{"compound": "Pt10PbGe", "space_group": "P-1", "method": "HSE12", "N(E) within ~0.4 eV of EF [states/eV per atom]": 0.508}
{"compound": "BeMn3Te4", "space_group": "P3m1, No. 156", "system": "in the BeCd3Te4 lattice", "method": "HSE06", "highest spin moment of any atom [μ_B]": 4.563}
{"compound": "Hf2Ta3WC6", "space_group": "P-3m1, No. 164", "method": "AM05", "N(E) within ~0.4 eV of EF [states/eV per atom]": 0.305}
{"compound": "Ge3N4", "space_group": "P31c", "system": "+2.4% biaxial strain in the (11-20) plane", "method": "PBEsol", "E_strained − E_unstrained [meV per atom]": 14.49, "⟨σ∥⟩ (tension positive) [GPa]": 7.642}
{"compound": "TiSiC2", "space_group": "P3m1, No. 156", "method": "HSE06", "unit-cell edge length a [Å]": 3.229, "unit-cell parameter c [Å]": 5.099, "mass density [g/cc]": 3.605, "average nearest-neighbor distance [Å]": 1.911, "shortest center-to-vertex distance in the C coordination polyhedron [Å]": 1.875, "distance from C to its farthest first-shell neighbor [Å]": 2.099}
{"compound": "ordered Zn0.5Cd0.5S0.25Se0.5Te0.25", "space_group": "Amm2, No. 38", "method": "HSE12s", "calculated band gap [eV]": 1.49}
{"compound": "HfTaIn4", "space_group": "P4/mmm, No. 123", "system": "ε_biax = -1% in the (001) plane", "method": "r2SCAN-L", "cell volume per atom [Å3/atom]": 22.3}
{"compound": "D022 niobium trialuminide", "space_group": "I4/mmm, No. 139", "system": "ε_biax = -0.8% in the (110) plane", "method": "r2SCAN+D3(BJ)", "cell volume per atom [Å3/atom]": 15.3}